Computed values

Task: estimate the optPBE-vdW result for Na2HgGeS4 (I-42m).
Answer: conduction-band effective mass 0.22 m₀

Task: estimate the MS1 result for C6H12N3OP (R3m, no. 160) (at a pressure of 2 GPa).
Answer: conduction-band effective mass 1.00 m₀

Q: What does AM05 give for hexagonal LiO (P63/mmc) (-4.5% biaxial strain in the (10-10) plane)?
A: The conduction-band effective mass is 1.03 m₀.

Q: What does rVV10 give for C16H10HgN4O2 (P-1, no. 2)?
A: The conduction-band effective mass is 1.03 m₀.

Q: What does MS1 give for ScNaTe2 (R-3m, no. 166)?
A: The conduction-band effective mass is 0.62 m₀.

Q: What does r2SCAN give for Sc2Sr3O6 (I4/mmm, no. 139)?
A: The conduction-band effective mass is 1.31 m₀.

Q: What does r2SCAN give for TiNiO3 (R32, no. 155) (R32 ordering, 88% unlike pairs) (remark: not the ground state; doubtful)?
A: The conduction-band effective mass is 4.98 m₀.

Task: estimate the r2SCAN result for MgAg2C2O6 (R-3, no. 148) (fixed Na2MgC2O6 cell).
Answer: conduction-band effective mass 0.57 m₀

Q: What does r2SCAN give for C4H7BrINSe2 (Cc) (on the lattice of C4H7BrINS2)?
A: The conduction-band effective mass is 7.89 m₀.

Task: estimate the r2SCAN result for PbAl2SrO6 (R32, no. 155) (remark: doubtful: the gap is so narrow that the bands may be inverted).
Answer: conduction-band effective mass 0.26 m₀

Q: What does PBEsol give for Ti2ZrCa3O9 (P-3m1, no. 164)?
A: The conduction-band effective mass is 0.60 m₀.

Task: estimate the MS-PBEl result for Al2Ag2S3Te (C2, no. 5) (+1.6% uniaxial deformation along [001], cell otherwise fixed).
Answer: conduction-band effective mass 0.21 m₀

Task: estimate the r2SCAN result for GeS2 (I-42d) (+2% biaxial strain in the (100) plane).
Answer: conduction-band effective mass 0.93 m₀

Q: What does HSE06 give for Ga2CuPS2 (I-4m2, no. 119) (+4.5% [001] uniaxial strain)?
A: The conduction-band effective mass is 0.19 m₀.

Q: What does TM give for AgLi5S4 (C2/m, no. 12) (remark: doubtful: the gap is so narrow that the bands may be inverted)?
A: The conduction-band effective mass is 0.53 m₀.

Q: What does PBEsol give for AlAg2NaCl6 (R3, no. 146)?
A: The conduction-band effective mass is 0.33 m₀.